DFT results

CuCoS<sub>2</sub> (P6<sub>3</sub>/mmc) by DFT-LDA (remark: doubtful: it includes the strain energy of another functional's geometry) → ΔE<sub>f</sub> -0.43 eV per atom
BaSc<sub>2</sub>S<sub>4</sub>O<sub>12</sub> (P-1) by MACE-MPA-0 (machine-learned potential) → Voigt–Reuss–Hill shear modulus 19.74 GPa, Young's modulus (Voigt–Reuss–Hill average) 51.04 GPa, ν<sub>H</sub> 0.292, polycrystalline P-wave velocity 4.756 km/s, transverse acoustic velocity v<sub>T</sub> in polycrystalline form 2.576 km/s, Debye temperature from elastic wave velocities 339.1 K
Cr2B (I4/mcm) by hybrid DFT (HSE06) (remark: doubtful: it includes the strain energy of another functional's geometry) → ΔE<sub>f</sub> 0.34 eV per atom
Nb<sub>6</sub>Cu<sub>7</sub> (R-3m), at the lattice parameters of Nb<sub>6</sub>Pt<sub>7</sub> by DFT (r2SCAN) → electronic density of states near the Fermi level (within about 0.4 eV) 0.905 states/eV per atom, spin polarisation near the Fermi level -8.72 %, maximum local spin moment 0.980 Bohr magnetons